compound & case & theory & remark & shortest bond length between an O atom of the adsorbate and an Y atom of the surface [Å] & largest Ru-O bond length change, adsorbed minus free molecule [Å] \\
\hline
RuO$_4$ adsorbate on a clean bixbyite Y$_2$O$_3$(111) slab & adsorbed as the whole molecule, 0.52 per square nanometre & r2SCAN+rVV10 & the gap nearly closes, so it's sensitive to the cell and method & 2.41 & 0.052 \\